Computed values

r²SCAN gives an O atom (bonded to 3 Ga and 1 Zn; 3.00 Å from the defect) at an O vacancy holding two H (charge 0; as two H on metals; the missing O was bonded to 2 In and 1 Ga; nearest metals Ga at 1.9 Å, In at 2.0 Å, In at 2.5 Å, Zn at 3.1 Å and Ga at 3.4 Å) in a-InGaZnO4 model prepared by cooling at 3 K/ps (remark: not checked against measurements; a learned potential made the glass; with the core hole its sign may differ) an initial-state O 1s binding-energy shift (relative to its element's mean in the defect-free film) of 0.55 eV and an initial-state O 1s binding-energy shift (relative to the same atom without the defect) of -0.01 eV.